Simulation summary

When H_i near the a-Al<sub>2</sub>O<sub>3</sub>/a-SiO<sub>2</sub> interface (depth of 4.3 Å in amorphous SiO<sub>2</sub> from interface 2, 1 O neighbor(s) in charge state +1, 1 Si neighbor(s) in charge state -1) is calculated with TASK (remark: one site in one model; a metastable level in HSE06; its rebonding leaves an atom further out short of a bond; the H stays a proton, with its electrons on the stack's own atoms; the same calculation in HSE06 missed its lab check), the transition level above valence band of amorphous Al2O3 (0/-1) is 2.89 eV.